Computed values

Task: estimate the optB88-vdW result for Nb at the Pt position in rhombohedral PtBa4O6 [R-3c, no. 167] (1/4 substitution).
Answer: calculated max. energy gap near EF 1.891 eV and calculated electronic gap between occupied and empty levels 0.000 eV

Task: estimate the HSEsol result for a 2D sheet of HPbOI.
Answer: calculated max. energy gap near EF 3.330 eV and calculated electronic gap between occupied and empty levels 3.330 eV

Task: estimate the hybrid DFT (HSE06) result for a neutral Zn antisite on the Sb site in rhombohedral BiZn2SbO6 [R-3, no. 148] (supercell of 40 atoms).
Answer: calculated max. energy gap near EF 2.395 eV and calculated electronic gap between occupied and empty levels 0.000 eV

Task: estimate the r²SCAN+D4 result for S substituting for O in La2O3 [R-3c] (1 in 18).
Answer: calculated max. energy gap near EF 4.113 eV and calculated electronic gap between occupied and empty levels 4.113 eV
As measured, undoped La2O3 (hexagonal, P-3m1) has a band gap of 5.8 eV.